Computed values

formula & symmetry & case & method & remark & result \\
\hline
water-solvated anion C6H5O⁻ & - & singlet; ligand, in any protonation state: phenolate & B3LYP-D4/C-PCM with no outer waters & - & zero-point energy (ZPE) 240.1 kJ/mol \\
Cu2O(100) with 5.6×10¹⁴ cm⁻² bridging OH (copper native oxide model) & - & reaction O-H* + MoOF4 → O-MoF4(OH)*, slab cell with a surface area of 1.43 nm² & r2SCAN+rVV10 & this method missed its lab check on barriers & transition-state level, with the zero of energy at the separated reactants -0.63 eV \\
wurtzite AlN with 16.7% Sc on the cation sublattice & - & (0001) film, εxx = εyy = -2%, single SQS cell (Al40Sc8N48), single ferroelectric domain & r²SCAN & not checked against measurements & d33,f along the film normal 4.11 pm/V \\
4H-carborundum & - & interstitial vanadium diffusion, path: the lowest for long-range travel within one plane, charge +2 & GGA-PBEsol & not checked against measurements & migration energy ΔEm 3.32 eV; volume of migration, defined as +∂Em/∂p 5.0 Å^3 \\
isolated neutral Tc–Te atom pair & - & most stable electronic state found, E = 0 for the dissociated atoms & scalar-relativistic ωB97M-V & not checked against measurements & E_int at R = 0.35 Å 8621.0 eV; E_int at R = 0.4 Å 5932.1 eV; E_int at R = 0.45 Å 4272.4 eV; E_int at R = 0.5 Å 3179.1 eV; E_int at R = 0.6 Å 1823.5 eV; E_int at R = 0.7 Å 1051.0 eV \\
amorphous indium gallium zinc oxide with an atomic ratio of In:Ga:Zn = 4:1:1 & - & O atom (bonded to 2 In and 2 Ga; 3.51 Å from the defect) at interstitial H (charge +1; as a hydroxyl; nearest metals In at 2.7 Å, In at 2.7 Å, In at 2.8 Å, In at 3.0 Å and In at 3.1 Å) & r²SCAN & not checked against measurements; a learned potential made the glass; the structure isn't a minimum in HSE06; includes a lasting rearrangement of the glass; without the cell's charged background, about 0.2 eV higher per unit of positive charge; with the core hole its sign may differ & O 1s binding energy shift in the initial-state approximation, relative to the O mean in the pristine film 0.71 eV; initial-state O 1s core-level shift (CLS) from the same atom's binding energy in the pristine structure 0.29 eV \\
H3PO4-facilitated water attack on cluster-modeled SiO2 (Si(OH)F2-OSiH3) with Si-O bond rupture in an aqueous medium & - & with 3 extra explicit water molecules and 1 M etchant, via an associative route & PBE0-D3(BJ)/SMD//B3LYP-D4 & this method missed its lab check; in ωB97M-V/SMD it lies below a neighboring minimum, so is no barrier from that side & Gibbs free energy of TS3 (H transfer) relative to the separated reactants at 25 °C 31.1 kJ/mol \\
a free-standing (001) film of 2 cation layers cut from antipolar orthorhombic (Pbca) ZrO2 & - & indexed on a 10.1 × 5.3 × 5.1 Å cell, bare & HSE06 on r2SCAN+rVV10 geometries & not checked against measurements & parent-crystal ΔE vs. bulk monoclinic (P21/c) 55.1 meV per cation \\
alpha-Al2O3 & R-3c & Mg on Al's site, charge 0, spin 1/2, about C1 symmetry, nucleus: Al with 6 O at 1.83 to 2.05 Å, 2.05 Å from the atom with the most spin & r2SCAN on HSE06 geometries & the isotropic part lacks core polarization & ²⁷Al Fermi contact coupling A_iso -8.40 MHz; axial hyperfine coupling constant b of ²⁷Al with A∥ = a + 2b 0.56 MHz \\
gas-phase reaction e + RuO2I2 → RuO2I + I⁺ + 2e & - & - & PBE0-D3(BJ)//ωB97X-D3(BJ) & not checked against measurements; includes a large, rough spin-orbit shift & thermodynamic threshold (T = 0 K) 11.99 eV \\
dissociative electron attachment to gas-phase BF producing B⁻ and F & - & - & r2SCAN-D4//ωB97X-D3(BJ) & not checked against measurements & thermodynamic threshold (T = 0 K) 7.15 eV \\
the reaction Ru(C6H6)(chd)* → Ru(cyclo[CH2CHCHCHCHCH])(C6H6)* + H* on Ru(0001) & - & chd: 1,3-cyclohexadiene & harmonic transition-state theory on optB88-vdW//rev-vdW-DF2 & the same calculation in rev-vdW-DF2 missed its lab check on barriers & log10 of the forward rate constant in s⁻¹ at 200 °C 1.8; log10 of the forward rate constant in s⁻¹ at 300 °C 3.7; log10 of the forward rate constant in s⁻¹ at 400 °C 5.0; log₁₀(k_−1/s⁻¹), reverse step, per site with θ = 1 for each reacting adsorbate, T = 300 °C -17.3; base-10 logarithm of the reactive sticking coefficient at 300 °C -0.1 \\
[WO(OH)(H2O)4]2+ cation in aqueous media & - & doublet state, octahedral geometry & B3LYP-D4/C-PCM with 12 explicit outer waters & - & mean distance from tungsten to its oxo oxygen atoms 1.715 angstrom; average W–O distance to the hydroxo ligands 1.938 angstrom; d_avg(W–OH₂) 2.135 angstrom; avg. no. of H-bonds donated to outer H₂O 8.3; mean number of HOH···solute hydrogen bonds from the outer waters 1.7 \\
reaction CoCl2(g) + SiH4(g) → Co(SiH3)Cl(g) + HCl(g) & - & - & ωB97M-V//ωB97X-D3(BJ) & not checked against measurements; the saddle lies below the separated products & ΔH‡ for the quartet channel at T = 298 K referenced to the isolated reactants 133.5 kJ/mol \\
Co (cobalt metal) & P6_3/mmc & cleavage fracture along a (0001) sheet of H_i defects, H coverage of the plane 19.12 atoms nm⁻² or 1 per primitive 1×1 cell, no net cell charge, cleavage through a 1.98 Å interlayer gap & RPBE on rescaled PBEsol geometries & not checked against measurements & relaxed W_sep (total for the two surfaces) 2.16 J/m2 \\
an O vacancy near the interface of monoclinic HfO2(001) on amorphous SiO2 & - & 0.2 Å into the monoclinic HfO2 from interface 1, at a site bonded to 2 Hf + 1 Si & HISS & one site in one model; a metastable level in HSE06; the same calculation in HSE06 missed its lab check & trap level Et(+1/0) above EV of monoclinic HfO2 3.30 eV \\